{"compound": "monoclinic BiSc₃S₆", "space_group": "P2₁/m", "method": "r²SCAN", "optical permittivity ε_opt": 9.18, "ε_ionic": 34.9, "index of refraction (n)": 3.03, "optical anisotropy Δn": 0.163, "electronic zero-frequency reflectivity R(0)": 0.254, "electronic polarizability volume [Å³ per formula unit]": 36.7}
{"compound": "triclinic C₃H₉Li₂NO₇S", "space_group": "P-1", "system": "holes", "method": "HSE06 + SOC", "remark": "The holes are so heavy that they may hop rather than move in bands, which the calculation assumes", "S at carrier concentration 1e+18 cm⁻³ and T = 300 K [μV/K]": 772, "S at carrier concentration 1e+19 cm⁻³ and T = 300 K [μV/K]": 573, "S at carrier concentration 1e+20 cm⁻³ and T = 300 K [μV/K]": 375, "S at carrier concentration 1e+21 cm⁻³ and T = 300 K [μV/K]": 178}
{"compound": "trigonal CaAg₂Te₂", "space_group": "P-3m1", "method": "r2SCAN and r2SCAN+rVV10", "highest infrared-active longitudinal optical mode frequency [1/cm]": 211}
{"compound": "trigonal BaCa₂Sb₂", "space_group": "P-3m1", "method": "r2SCAN+rVV10 and r2SCAN", "Fröhlich coupling constant α for electrons": 1.33, "electron-polaron binding energy Eb [meV]": 26, "polaron effective mass m*p (electron) [mₑ]": 0.70, "αh": 1.62, "hole-polaron binding energy Eb [meV]": 32, "polaron mass for holes [mₑ]": 0.99}
{"compound": "Ti7Sn3O20", "space_group": "Cmmm", "system": "holes", "method": "r2SCAN + SOC", "peak thermoelectric power factor per relaxation time at 300 K [×10¹⁰ W/(m K² s)]": 4.7, "peak thermoelectric power factor per relaxation time at 600 K [×10¹⁰ W/(m K² s)]": 13, "peak thermoelectric power factor per relaxation time at 900 K [×10¹⁰ W/(m K² s)]": 22}
{"compound": "hexagonal WTeSe", "space_group": "P-6m2", "system": "absolute temperature 600 K", "method": "r2SCAN+rVV10", "frequency at 50% cumulative lattice thermal conductivity for 100 nm grains [1/cm]": 69, "frequency at 90% cumulative lattice thermal conductivity for 100 nm grains [1/cm]": 107}
{"compound": "monoclinic TaOBr₂Cl", "space_group": "C2/m", "system": "absolute temperature 300 K", "method": "r2SCAN+rVV10", "frequency at 50% cumulative lattice thermal conductivity for 100 nm grains [1/cm]": 104, "frequency at 90% cumulative lattice thermal conductivity for 100 nm grains [1/cm]": 655}
{"compound": "21H-SiC", "space_group": "P3m1", "method": "r²SCAN", "root-mean-square displacement of silicon along the c axis at 298 K [angstrom]": 0.051, "root mean square atomic displacement (Si, ⊥ c, 298 K) [angstrom]": 0.049, "root-mean-square displacement of carbon along the c axis at 298 K [angstrom]": 0.055, "root mean square atomic displacement (C, ⊥ c, 298 K) [angstrom]": 0.054}
{"compound": "orthorhombic Ba₂YInTe₅", "space_group": "Cmc2₁", "method": "r2SCAN+rVV10", "rms vibrational amplitude of Ba in the a direction at 298 K [angstrom]": 0.106, "u_rms(Ba) along b at 298 K [angstrom]": 0.128, "root-mean-square displacement of barium along the c axis at 298 K [angstrom]": 0.128, "rms vibrational amplitude of Y in the a direction at 298 K [angstrom]": 0.103, "u_rms(Y) along b at 298 K [angstrom]": 0.116, "root-mean-square displacement of yttrium along the c axis at 298 K [angstrom]": 0.113}
{"compound": "CdBeO2", "space_group": "I-42d", "method": "r²SCAN", "remark": "signs depend on the cell's orientation", "SHG coefficient d14 [pm/V]": -4.05}
{"compound": "orthorhombic ZnSnP₁₄", "space_group": "Pnma", "system": "holes", "method": "r2SCAN + SOC", "remark": "The undoped crystal's own electrons and holes change the coefficient by 10 μV/K or more up to 10¹⁸ per cm³ at 900 K, and the second set's often at heavier doping and lower temperature too. Those values hang on the gap, and on giving electrons and holes the same relaxation time. r2SCAN usually makes a gap too narrow. In the DFT code and without spin-orbit coupling, HSE06 gives these bands a gap of 1.88 eV", "S at carrier concentration 1e+18 cm⁻³ and T = 900 K [μV/K]": 721, "S at carrier concentration 1e+19 cm⁻³ and T = 900 K [μV/K]": 540, "S at carrier concentration 1e+20 cm⁻³ and T = 900 K [μV/K]": 343, "S at carrier concentration 1e+21 cm⁻³ and T = 900 K [μV/K]": 151}
{"compound": "tetragonal WGe₂ (tungsten digermanide)", "space_group": "I4/mmm", "method": "HSE06 + SOC", "intrinsic carrier density at 300 K [cm⁻³]": 7.8e+20, "intrinsic carrier density at 600 K [cm⁻³]": 8.3e+20, "intrinsic carrier density at 900 K [cm⁻³]": 9.4e+20}
{"compound": "Sr8Sb4OF2", "space_group": "I4/mmm", "system": "electrons", "method": "r2SCAN + SOC", "S at carrier concentration 1e+18 cm⁻³ and T = 900 K [μV/K]": -570, "S at carrier concentration 1e+19 cm⁻³ and T = 900 K [μV/K]": -376, "S at carrier concentration 1e+20 cm⁻³ and T = 900 K [μV/K]": -194, "S at carrier concentration 1e+21 cm⁻³ and T = 900 K [μV/K]": -65}
{"compound": "orthorhombic Ba₅P₂OS", "space_group": "Cmc2₁", "method": "r2SCAN+rVV10 and r2SCAN", "position of the strongest infrared absorption band [1/cm]": 145, "integrated IR intensity (strongest peak) [km/mol]": 883, "total IR intensity [km/mol]": 5294, "highest infrared-active longitudinal optical mode frequency [1/cm]": 378}
{"compound": "LuNiSi2", "space_group": "Cmcm", "method": "r²SCAN", "temperature coefficient of resistivity at 300 K [% per K]": 0.38, "ρ(77 K) [μΩ-cm]": 2.4, "8 nm wire resistivity at 300 K along the best of three axes [μΩ-cm]": 27, "current-weighted MFP at 300 K [nm]": 8.6, "Drude momentum relaxation time at 300 K [fs]": 11, "electronic contribution to the thermal conductivity at 300 K (Wiedemann–Franz law) [W/mK]": 42}
{"compound": "trigonal WMoTeSeS₂", "space_group": "P3m1", "method": "r2SCAN+rVV10", "vibrational free energy at 50 K [meV per atom]": 42, "vibrational free energy at 100 K [meV per atom]": 39, "vibrational free energy at 200 K [meV per atom]": 25, "vibrational free energy at 298 K [meV per atom]": 1, "vibrational free energy at 600 K [meV per atom]": -113, "vibrational free energy at 1000 K [meV per atom]": -323}
{"compound": "tetragonal ZrSiTe (zirconium silicon telluride)", "space_group": "P4/nmm", "system": "holes", "method": "HSE06 + SOC", "S at carrier concentration 1e+18 cm⁻³ and T = 300 K [μV/K]": -5, "S at carrier concentration 1e+19 cm⁻³ and T = 300 K [μV/K]": -5, "S at carrier concentration 1e+20 cm⁻³ and T = 300 K [μV/K]": -6, "S at carrier concentration 1e+21 cm⁻³ and T = 300 K [μV/K]": -9}
{"compound": "monoclinic Na₂ZnSiO₄ (sodium zinc orthosilicate)", "space_group": "Pc", "method": "r²SCAN", "highest infrared-active longitudinal optical mode frequency [1/cm]": 988}
{"compound": "trigonal HgGeS", "space_group": "P3m1", "method": "r2SCAN and r2SCAN+rVV10", "highest infrared-active longitudinal optical mode frequency [1/cm]": 386}
{"compound": "rhombohedral RhF₃ (rhodium(III) fluoride)", "space_group": "R-3c", "system": "holes", "method": "r2SCAN + SOC", "remark": "The undoped crystal's own electrons and holes change the coefficient by 10 μV/K or more up to 10¹⁸ per cm³ at 900 K, and the second set's often at heavier doping and lower temperature too. Those values hang on the gap, and on giving electrons and holes the same relaxation time. r2SCAN usually makes a gap too narrow. HSE06 gives these bands a gap of 3.12 eV", "S at carrier concentration 1e+18 cm⁻³ and T = 900 K [μV/K]": 341, "S at carrier concentration 1e+19 cm⁻³ and T = 900 K [μV/K]": 660, "S at carrier concentration 1e+20 cm⁻³ and T = 900 K [μV/K]": 472, "S at carrier concentration 1e+21 cm⁻³ and T = 900 K [μV/K]": 277}
{"compound": "monoclinic Ba₂Sn₃O₈", "space_group": "C2/m", "system": "absolute temperature 600 K", "method": "r²SCAN", "lattice thermal conductivity along the a axis within a single 100 nm grain [W/mK]": 1.9, "b-axis lattice thermal conductivity of a single 100 nm grain [W/mK]": 2.5, "intragranular κ_lat along the c axis (grain size 100 nm) [W/mK]": 2.9}
{"compound": "monoclinic NaGaSi₂O₆", "space_group": "C2/c", "system": "absolute temperature 300 K", "method": "r²SCAN", "lattice thermal conductivity along the a axis within a single 100 nm grain [W/mK]": 3.9, "b-axis lattice thermal conductivity of a single 100 nm grain [W/mK]": 3.9, "intragranular κ_lat along the c axis (grain size 100 nm) [W/mK]": 7.0}
{"compound": "monoclinic C₁₂H₂₂CaO₁₄ (calcium D-gluconate)", "space_group": "C2", "system": "electrons", "method": "r2SCAN + SOC", "remark": "The electrons are so heavy that they may hop rather than move in bands, which the calculation assumes", "S at carrier concentration 1e+18 cm⁻³ and T = 600 K [μV/K]": -734, "S at carrier concentration 1e+19 cm⁻³ and T = 600 K [μV/K]": -535, "S at carrier concentration 1e+20 cm⁻³ and T = 600 K [μV/K]": -336, "S at carrier concentration 1e+21 cm⁻³ and T = 600 K [μV/K]": -134}
{"compound": "rhombohedral NaSmTe₂", "space_group": "R-3m", "method": "HSE", "intrinsic a-axis conductivity per unit relaxation time (σa/τ) at T = 900 K [×10¹⁸ per Ω m s]": 0.00032, "conductivity-to-relaxation-time ratio (undoped, c direction, 900 K) [×10¹⁸ per Ω m s]": 0.00018}
{"compound": "Cu2ZrTe3", "space_group": "C2/m", "system": "electrons", "method": "HSE06 + SOC", "S at carrier concentration 1e+18 cm⁻³ and T = 300 K [μV/K]": -318, "S at carrier concentration 1e+19 cm⁻³ and T = 300 K [μV/K]": -307, "S at carrier concentration 1e+20 cm⁻³ and T = 300 K [μV/K]": -126, "S at carrier concentration 1e+21 cm⁻³ and T = 300 K [μV/K]": -12}
{"compound": "monoclinic Cu₂NiSiO₅", "space_group": "C2/m", "method": "r2SCAN+U and HSE06", "optical permittivity ε_opt": 3.63, "ε_ionic": 4.11, "index of refraction (n)": 1.90, "optical anisotropy Δn": 0.082, "electronic zero-frequency reflectivity R(0)": 0.097, "electronic polarizability volume [Å³ per formula unit]": 11.3}
{"compound": "rock-salt tantalum(IV) carbide", "method": "r²SCAN", "first moment of the normalized tantalum partial phonon density of states [1/cm]": 136, "first moment of the normalized carbon partial phonon density of states [1/cm]": 605}
{"compound": "orthorhombic PO₂F (phosphorus dioxide fluoride)", "space_group": "P2₁2₁2₁", "system": "holes", "method": "r2SCAN + SOC", "remark": "The holes are so heavy that they may hop rather than move in bands, which the calculation assumes", "S at carrier concentration 1e+18 cm⁻³ and T = 600 K [μV/K]": 844, "S at carrier concentration 1e+19 cm⁻³ and T = 600 K [μV/K]": 646, "S at carrier concentration 1e+20 cm⁻³ and T = 600 K [μV/K]": 448, "S at carrier concentration 1e+21 cm⁻³ and T = 600 K [μV/K]": 251}
{"compound": "CuAu-ordered Ga₂AsP", "space_group": "P-4m2", "system": "electrons", "method": "r2SCAN + SOC", "(PF/τ)_max (300 K, abs(S) ≥ 100 μV/K) [×10¹⁰ W/(m K² s)]": 20, "(PF/τ)_max (600 K, abs(S) ≥ 100 μV/K) [×10¹⁰ W/(m K² s)]": 68}
{"compound": "tetragonal Hf₂ZrPt₄Sb₄", "space_group": "I-42m", "method": "r²SCAN", "average on-site harmonic force constant for hafnium [N/m]": 210, "average on-site harmonic force constant for zirconium [N/m]": 212, "average on-site harmonic force constant for platinum [N/m]": 179, "average on-site harmonic force constant for antimony [N/m]": 161}
{"compound": "rhombohedral Ba₃ScIrO₆", "space_group": "R-3c", "system": "absolute temperature 600 K", "method": "r²SCAN", "κph [W/mK]": 3.2, "kL (no isotope scattering) [W/mK]": 3.2, "lattice contribution to the thermal conductivity with 100 nm grains [W/mK]": 2.6, "thermal diffusivity of the lattice [mm²/s]": 1.3, "ρc_v [MJ/(m³ K)]": 2.55, "heat-capacity-weighted anharmonic phonon linewidth as a percentage of frequency": 3.4}
{"compound": "trigonal Lu₂CAt₂", "space_group": "P-3m1", "system": "absolute temperature 600 K", "method": "r2SCAN+rVV10", "median velocity of phonons carrying heat along the worst-conducting direction [km/s]": 1.5, "median relaxation time τ of the heat carriers in the most thermally resistive direction [ps]": 44}